HSE06 hybrid DFT gives Ga substituting for In in YInO3 (Pnma) (1 in 8) an a-axis length of 5.756 Å, a b of 8.072 Å, a unit cell dimension c of 5.441 Å, an avg. dopant–NN distance (6 neighbors) of 2.034 Å and a volume change per atom of -1.857 %.